Calculated properties

reaction Ru(dmbd)(CO)3* → Ru(CO)3* + dmbd* on Ru(0001) precovered with 7.5 O per nm², 1.59 nm² cell, dmbd: 2,3-dimethylbutadiene by rev-vdW-DF2 (remark: this method missed its lab check on clean surfaces' barriers; an adsorbed state may be short-lived; a lower path may have been missed; only an estimate, as no saddle converged) → activation barrier from the adsorbed reactant 1.70 eV
CCHCHCHCCC* dissociation to CCCHCHCCC* + H* at the (110) surface of molybdenum by rev-vdW-DF2 (remark: this method missed its lab check; the barrier may be far too high, as the path may not begin at the reactant's lowest pose) → activation barrier from the adsorbed reactant 0.51 eV
AlF(a) → Al(a) + F(a) dissociation step on the Rh(111) facet by r2SCAN+rVV10//rev-vdW-DF2 (remark: the same calculation in rev-vdW-DF2 missed its lab check; the slab's lower magnetic state isn't used) → activation barrier from the adsorbed reactant 2.29 eV, energy of the transition state relative to the gas-phase reactant -1.41 eV
CFO* dissociation to CO* + F* at the (211) surface of iridium by r2SCAN+rVV10//rev-vdW-DF2 (remark: the same calculation in rev-vdW-DF2 missed its lab check; the saddle is mainly another motion than the bond's breaking) → activation barrier from the adsorbed reactant 0.61 eV